Formula & System & Theory & Interlayer binding energy of the bilayer [J/m²] \\
\hline
molybdenum ditelluride & 2D sheet, two layers, turned 180°, Te over Mo & LDA & 0.254 \\
ordered In0.5Ga0.5Te & 2D sheet, two layers, parallel, Te over a hollow & PET-MAD-S 1.6+D3(BJ) (machine-learned potential) & 0.269 \\
cadmium(II) bromide & 2D sheet, two layers, parallel, Br over Cd & LDA & 0.116 \\
indium monoselenide & 2D sheet, two layers, turned 180°, Se over Se & PET-OMAD-S+D3(BJ) (machine-learned potential) & 0.322 \\